compound & space group & measured & method & formation energy [eV/atom] \\
\hline
Ni3Sn-type Mg0.75Cd0.25 & - & formation enthalpy = -22.6 kJ/mol for CdMg3 (298 K) & MS2 & -0.08 \\
h-InYO3 & - & - & DFT-PBEsol & -2.65 \\
rhombohedral TiF3 & R-3c & formation enthalpy = -343.1 kcal/mol, or -3.72 eV/atom (298 K) & DFT-PBEsol & -3.35 \\
Lu5In3 & P63/mcm & - & MACE-MPA-0 (a learned potential that was trained on PBE), at its own relaxed structure and not DFT's & -0.35 \\